First-principles data

Ge5Sb8Si (space group Pm)
functional: LDA
mean atomic volume: 32 Å³ per atom

In2AlP2As (space group I-4m2)
functional: MACE-MPA-0 (machine-learned potential)
lowest optical-branch frequency at the BZ center (negative for an imaginary mode): 61.17 cm-1

Nb4Zn3Al6Si3 (space group Pmm2), +2% biaxial strain in the (010) plane, other dimensions held
functional: PBEsol
N(E) within ~0.4 eV of EF: 0.294 states/eV per atom
strain-induced change in total energy: 10.92 meV atom⁻¹
average in-plane normal stress (+ tensile, − compressive): 5.815 GPa

Fe2NiPd (space group P3m1)
functional: r²SCAN
N(E) within ~0.2 eV of EF: 0.840 states/eV per atom
avg. Fermi velocity vF: 3.364 10⁵ m/s
DOS spin polarization near EF: -67.15 %
maximum site-projected spin moment: 2.956 μ_B